Calculated properties

With a mean-field microkinetic model on RPBE//rev-vdW-DF2 (worse than guessing on published processes), we obtain for thermal atomic layer deposition of W on W(110) using WBr5, O2 and H2, pulsed in that order (doses: 10 Pa for 2 s then 100 Pa for 10 s then 100 Pa for 10 s, with 5 s purges) (remark: this model missed its lab check; saturation is unsure, as dense layers rebuild the surface; no growth of W, with solid WO3 favoured; that may be false, as this functional puts deposition too far uphill) a net growth per cycle (GPC) of W at 100 °C of 0.00 atoms/nm².